MS0 gives the (11-20) facet of AlZnHf4N2 (P-6m2) (8.0 Å slab) an E_vac − EF of 3.2 eV.